Within r2SCAN, AuCuGe2La(100) surface (I-4m2) (8.5 Å film) is found to have an average nearest-neighbour interatomic distance of 2.629 Å, a geometric slab thickness excluding atomic radii of 7.159 Å and a minimum atomic pair distance r_min of 2.473 Å.

KNaO6Ru2 (C2/c) was studied in PBEsol (remark: not the ground state), where its lattice constant a equals 8.172 Å, its b-axis lattice constant equals 13.35 Å, its unit-cell edge length c equals 6.983 Å, its theoretical density equals 3.209 g/cc, its average nearest-neighbour interatomic distance equals 1.934 Å and its angle between the a and c axes of the conventional cell equals 101.8 degrees.

Within PBEsol+D3(BJ), In substituting for Hg (InHg) in Br4HgLi2 (P-42m) (1 in 4) is found to have a calculated largest energy gap near the Fermi level of 1.747 eV and a calculated HOMO-LUMO energy gap ΔEHL of 0.000 eV.

Within HSE06, Sb substituting for Si (SbSi) (site 1 of 3) in calcium metasilicate-walstromite (1 in 6) is found to have a calculated largest energy gap near the Fermi level of 2.644 eV, a calculated HOMO-LUMO energy gap ΔEHL of 1.798 eV, a total spin magnetic moment of the cell of 1 μB and a largest atomic spin magnetic moment of 0.208 μB.

Within r²SCAN+rVV10, Ti substituting for Mg (TiMg) (3-fold site) in hexagonal magnesium boron nitride (1 in 24) (remark: doubtful: the moment doesn't fit the electron count, so bands are partly filled on this k-mesh) is found to have a calculated largest energy gap near the Fermi level of 1.472 eV and a calculated HOMO-LUMO energy gap ΔEHL of 0.000 eV.

A nanosheet of SSe3Zr2 (Pmn21) (1 layer) was studied in mBEEF, where its EA equals 5.31 eV.

Within MACE-MPA-0 (machine-learned potential), BaSr3La2O6 (C2) is found to have a mean atomic volume of 18.8 Å3/atom.

Cu substituting for Au (CuAu) in AuCaPd (C2/m) (1 in 12) was studied in HSE06, where its DOS within ~0.4 eV of EF equals 0.282 states/eV per atom.

Within HSE06, a neutral Os-on-Hf antisite (OsHf) in HfOsP (P31m) (27-atom cell, from the pure elements) (remark: doubtful: it includes the strain energy of another functional's geometry) is found to have a defect formation energy of 3.23 eV.

A neutral Pd vacancy in K3PdH5 (P4/mbm) (36-atom cell) was studied in HSE06 (remark: doubtful: the result may have an error that comes from the set-up or the analysis), where its average outward displacement of the defect's nearest neighbors equals -0.607 Å.

A neutral vacant Zn site (VZn) (site 1 of 2) in HgSe2Zn (P1) (32-atom cell, from the pure elements) was studied in r2SCAN, where its defect formation energy equals 3.22 eV.

RuTlTeO6 (P312) was studied in r2SCAN, where its DOS within ~0.2 eV of EF equals 0.240 states/eV per atom, its spin polarisation in the vicinity of the Fermi level equals -40.48 % and its largest atomic spin magnetic moment equals 1.253 μB.

Within PBEsol, As5PSr2 (Cm) is found to have a DOS within ~0.4 eV of EF of 0.144 states/eV per atom and a mixing energy relative to SrP3 and SrAs3 in the C2/m structure of 9.635 meV/atom.

Within HSEsol, a neutral Ca-on-Pd antisite (CaPd) in Ca2InPd (P4/mmm) (32-atom cell) is found to have a DOS within ~0.4 eV of EF of 0.469 states/eV per atom.

Within rVV10, Si substituting for Sb (SiSb) (next to 6 Te) in S3Sb4SeTe2 (Cm) (1 in 12) is found to have a substitutional energy of 0.65 eV.

Within r²SCAN+rVV10, Sn substituting for Bi (SnBi) (3-fold site) in Bi2OS2 (Cmc21) (1 in 12) (remark: doubtful: it includes the strain energy of another functional's geometry) is found to have a substitutional energy of 0.49 eV.

Within LDA, the (010) surface of Sc6SiSe5 (C2/m) (5.7 Å film) is found to have a workfunction of 3.20 eV.

A neutral vacant Cu site (VCu) in CuMgO4Pd (Imma) (28-atom cell, from the pure elements) was studied in vdW-DF (remark: doubtful: it includes the strain energy of another functional's geometry), where its defect formation energy equals 1.71 eV.

Within r²SCAN+D3(BJ), ScSb3Se4Te2 (Pm) is found to have a mean atomic volume of 28.2 Å3/atom.

Cd substituting for Sn (CdSn) in Mn3Sn (P63/mmc) (1 in 6) was studied in TM, where its DOS within ~0.4 eV of EF equals 1.039 states/eV per atom, its spin polarisation in the vicinity of the Fermi level equals 19.72 %, its total spin magnetic moment of the cell equals 30.75 μB and its largest atomic spin magnetic moment equals 1.753 μB.

Within r2SCAN, In3Rb2 (I4/mmm) is found to have an E_f of -0.28 eV atom⁻¹.

Within SevenNet-0 (machine-learned potential), a neutral vacant Zn site (VZn) (site 3 of 3) in LaZn4 (Cmcm) (30-atom cell, Zn-rich) (remark: doubtful: it relaxed to a cell whose proportions differ from the given one's by over 8%) is found to have a defect formation energy of 0.79 eV.

Within r²SCAN+D3(BJ)-ATM, a neutral vacant Zn site (VZn) in Al2CaMgZn2 (P-3m1) (36-atom cell) is found to have a DOS within ~0.4 eV of EF of 0.362 states/eV per atom.

AuPd2Pt (C2/m) was studied in PBEsol (remark: doubtful: it relaxed to a cell whose proportions differ from the given one's by over 8%), where its bulk modulus B0 equals 217 GPa.

Within vdW-DF2, a sheet of Li2PdBr6 (P-31m) (3 layers) is found to have a valence band maximum below the vacuum level of 7.29 eV.

Within MS-PBEl, Li substituting for Cu (LiCu) (9-fold site) in Cu4Ge2Zr3 (P31m) (1 in 12) (remark: doubtful: the cell isn't fully relaxed) is found to have a substitutional energy of 0.77 eV.

Ca substituting for Rh (CaRh) in RhTi2 (I4/mmm) (1 in 9) was studied in PBEsol, where its substitutional energy equals 4.60 eV.

O5RuW(110) surface (Amm2) (4.0 Å film) was studied in TM (remark: doubtful: a missing or small moment may come from starting with too little spin, or none), where its EA equals 6.72 eV.

Within rVV10, a sheet of ZrS2 (R-3m) (1 layer) is found to have a cleavage energy Ecl of 0.35 J/m2.

CSi3(001) surface (Cmcm) (10.0 Å film) was studied in PBEsol, where its workfunction equals 4.79 eV.

A neutral vacant Rh site (VRh) (site 1 of 3) in GeRh5Sc6 (Immm) (24-atom cell, from the pure elements) was studied in PBEsol, where its defect formation energy equals 1.88 eV.

C40 tantalum disilicide was studied in vdW-DF-cx, where its DOS within ~0.4 eV of EF equals 0.300 states/eV per atom.